{"formula": "orthorhombic Hf15SbN8", "sg": "Imm2", "xc": "r²SCAN", "magnetic moment per atom [Bohr magnetons per atom]": 0.00}
{"formula": "orthorhombic Nb36CrSi23", "sg": "Pmm2", "xc": "r²SCAN", "V/N [Å³/atom]": 15.9}
{"formula": "hexagonal InAlSe3", "sg": "P61", "xc": "HSE", "calculated E_g [eV]": 2.60}
{"formula": "monoclinic Gd2HgO4", "sg": "C2/m", "case": "(001)-oriented surface", "xc": "r²SCAN", "specific surface energy [J/m^2]": 0.61}